Calculations on Sr2Mg2ZnAu3In4 (Cm) with SevenNet-l3i5 (machine-learned potential) yield a lowest q = 0 optical phonon frequency ν_opt (minus sign if imaginary) of 27.76 cm^-1.
Calculations on Y8InSb3Te4 (R-3m) with MACE-MPA-0 (machine-learned potential) yield a lowest q = 0 optical phonon frequency ν_opt (minus sign if imaginary) of 52.12 cm^-1.
With LDA, we obtain for PbBiPO₆ (P312) a lowest q = 0 optical phonon frequency ν_opt (minus sign if imaginary) of 69.44 cm^-1.
Calculations on CaCuFeGe₂ (I4̄m2) with PET-OMat-S (machine-learned potential) (remark: not the ground state) yield a lowest q = 0 optical phonon frequency ν_opt (minus sign if imaginary) of 95.21 cm^-1.
With SevenNet-l3i5 (machine-learned potential), we obtain for Lu2Sc6SbAs7 (Imm2) a lowest q = 0 optical phonon frequency ν_opt (minus sign if imaginary) of 67.31 cm^-1.
Calculations on V6MoFe (P4/mmm) with PET-OMat-S (machine-learned potential) yield a lowest q = 0 optical phonon frequency ν_opt (minus sign if imaginary) of 151.6 cm^-1.
With PET-OMat-S (machine-learned potential), we obtain for MgBeSe₂ (I4̄2d) a lowest q = 0 optical phonon frequency ν_opt (minus sign if imaginary) of 94.13 cm^-1.
Calculations on Fe₄Sb₅O₁₃ (P1̄) with MACE-MPA-0 (machine-learned potential) (remark: not the ground state) yield a lowest q = 0 optical phonon frequency ν_opt (minus sign if imaginary) of 50.34 cm^-1.
Calculations on Pt2RuAl4 (R3m) with MACE-MPA-0 (machine-learned potential) yield a lowest q = 0 optical phonon frequency ν_opt (minus sign if imaginary) of 36.60 cm^-1.
Calculations on Ti2RhAl2 (R3m) with SevenNet-0 (machine-learned potential) yield a lowest q = 0 optical phonon frequency ν_opt (minus sign if imaginary) of 53.16 cm^-1.
With PET-OMat-S (machine-learned potential), we obtain for NbPt₆Ga (P4/mmm) a lowest q = 0 optical phonon frequency ν_opt (minus sign if imaginary) of 73.66 cm^-1.
With HSE06, we obtain for SrNiSn2Ge (I4mm) a lowest q = 0 optical phonon frequency ν_opt (minus sign if imaginary) of 86.65 cm^-1.
Calculations on Mg4SnSe5 (R-3m) with MACE-MPA-0 (machine-learned potential) yield a lowest q = 0 optical phonon frequency ν_opt (minus sign if imaginary) of 49.53 cm^-1.
With PET-OMat-S (machine-learned potential), we obtain for TiFe₃Cd₂ (P4/mmm) a lowest q = 0 optical phonon frequency ν_opt (minus sign if imaginary) of 82.16 cm^-1.
Calculations on ZnMg₂S₂Se (C2) with PET-OMAD-S (machine-learned potential) yield a lowest q = 0 optical phonon frequency ν_opt (minus sign if imaginary) of 70.93 cm^-1.
Calculations on Nb₂MoWS₈ (Pmm2) with rVV10 yield a lowest q = 0 optical phonon frequency ν_opt (minus sign if imaginary) of 22.81 cm^-1.
With SevenNet-0 (machine-learned potential), we obtain for V₃IrGaTe₈ (R3m) a lowest q = 0 optical phonon frequency ν_opt (minus sign if imaginary) of 44.58 cm^-1.
Calculations on hcp tantalum (P6₃/mmc) with r²SCAN (remark: doubtful) yield a lowest q = 0 optical phonon frequency ν_opt (minus sign if imaginary) of -74.73 cm^-1.
Calculations on a sheet of C₃NH₅I (on the lattice of C3NH5Br) with GGA-PBEsol yield a lowest q = 0 optical phonon frequency ν_opt (minus sign if imaginary) of 17.76 cm^-1.
Calculations on rhombohedral zinc germanate (-2% uniaxial strain along [0001]) with GGA-PBEsol yield a lowest q = 0 optical phonon frequency ν_opt (minus sign if imaginary) of 61.72 cm^-1.
Calculations on MnFePdNi (P2/m) with GGA-PBEsol (remark: not the ground state) yield a lowest q = 0 optical phonon frequency ν_opt (minus sign if imaginary) of 99.31 cm^-1.
With GGA-PBEsol, we obtain for Fe₂AsTe (P6₃/mmc) a lowest q = 0 optical phonon frequency ν_opt (minus sign if imaginary) of 82.39 cm^-1.
With HSE06, we obtain for H₈Ni₃P₂O₁₂ (P2₁/c) a lowest q = 0 optical phonon frequency ν_opt (minus sign if imaginary) of 89.09 cm^-1.
With EAM (force field), we obtain for TaMo₆ (Fmmm) a lowest q = 0 optical phonon frequency ν_opt (minus sign if imaginary) of 60.53 cm^-1.
Calculations on Sc₄CoAg₂Ga (R3̄m) with GGA-PBEsol yield a lowest q = 0 optical phonon frequency ν_opt (minus sign if imaginary) of 62.87 cm^-1.
With SevenNet-0 (machine-learned potential), we obtain for RuCu5Pd3 (Imm2) a lowest q = 0 optical phonon frequency ν_opt (minus sign if imaginary) of 90.88 cm^-1.
With optB88-vdW, we obtain for RbNCO (R3m) (on the lattice of KNCO) a lowest q = 0 optical phonon frequency ν_opt (minus sign if imaginary) of 172.0 cm^-1.
Calculations on MgHfTiAg (P4mm) with PET-MAD-S 1.6 (machine-learned potential) yield a lowest q = 0 optical phonon frequency ν_opt (minus sign if imaginary) of 92.30 cm^-1.
With MACE-MPA-0 (machine-learned potential), we obtain for EuCa₂Sn₄ (Immm) a lowest q = 0 optical phonon frequency ν_opt (minus sign if imaginary) of 18.21 cm^-1.
Calculations on RbLiHgTe₂ (I4̄m2) with AM05 yield a lowest q = 0 optical phonon frequency ν_opt (minus sign if imaginary) of 44.48 cm^-1.
With r²SCAN, we obtain for GeC (P3m1) (at 5 GPa) a lowest q = 0 optical phonon frequency ν_opt (minus sign if imaginary) of 105.4 cm^-1.
Calculations on Au₂CuSn (Fm3̄m) with GGA-PBEsol yield a lowest q = 0 optical phonon frequency ν_opt (minus sign if imaginary) of 79.92 cm^-1.